zinc-blende aluminum phosphide [F-43m], Mg$_\text{i}$, net charge +2 e by PBEsol => Mg-P bond length (4 nearest P atoms) 2.42 Å, radial force constant k$_r$ between Mg and each of its 4 nearest P neighbours 5.2 eV/Å², Mg-Al bond length (6 nearest Al atoms) 2.87 Å, radial force constant k$_r$ between Mg and each of its 6 nearest Al neighbours 2.3 eV/Å²